NbTaPb4Li6N8 (space group C2, monoclinic) was studied in PET-MAD-S 1.6 (machine-learned potential), where its lowest Γ-point phonon frequency excluding acoustic modes (imaginary reported as negative) equals 36.16 cm-1.
InAu5Co4 (space group P4/mmm, tetragonal) was studied in DFT-PBEsol, where its lowest Γ-point phonon frequency excluding acoustic modes (imaginary reported as negative) equals 33.33 cm-1.
Within SevenNet-l3i5 (machine-learned potential), CrRh4RuAl2 (space group P4/mmm) is found to have a lowest Γ-point phonon frequency excluding acoustic modes (imaginary reported as negative) of 60.95 cm-1.
Within PET-OMat-S (machine-learned potential), Ga2Mn2Si (space group P-3m1, trigonal) is found to have a lowest Γ-point phonon frequency excluding acoustic modes (imaginary reported as negative) of 25.33 cm-1.
Within PET-MAD-S 1.6 (machine-learned potential), Pb3La4 (space group R-3, rhombohedral) is found to have a lowest Γ-point phonon frequency excluding acoustic modes (imaginary reported as negative) of 33.00 cm-1.
Within rVV10, C27H20OS2 (space group P-1, triclinic) is found to have a lowest Γ-point phonon frequency excluding acoustic modes (imaginary reported as negative) of 22.27 cm-1.
Within DFT-r2SCAN, PtCoMnTi (space group Pmmm, orthorhombic) (remark: doubtful: it relaxed to a cell whose proportions differ from the given one's by over 8%) is found to have a lowest Γ-point phonon frequency excluding acoustic modes (imaginary reported as negative) of 136.1 cm-1.
Ni3Ta4 (space group P6/mmm, hexagonal) was studied in DFT-PBEsol, where its lowest Γ-point phonon frequency excluding acoustic modes (imaginary reported as negative) equals 94.98 cm-1.